First-principles data

crystal  case  theory  remark  Fermi level above the amorphous HfO2 VBM at which charge states +3 and +2 have equal formation energy [eV]  Fermi level above the amorphous HfO2 VBM at which charge states +3 and +1 have equal formation energy [eV]
an O vacancy with added Cl near the interface of amorphous HfO2 on amorphous SiO2  2.7 Å into the amorphous HfO2 from interface 1  TASK  one site in one model; one charge is only metastable; the glass itself may hold the carrier; involves a charge at which the stack's own anions bond to each other; the same calculation in HSE06 missed its lab check  -0.18  -0.20